First-principles data

At the r²SCAN+rVV10 level, an Hf2=O• dangling bond near the a-HfO₂/1L WSe₂ interface (1.6 Å deep in a-HfO₂, measured from interface 1) (remark: one site in one model; shallow levels aren't counted) shows a stable charge across the gap of monolayer WSe2 of -1 e.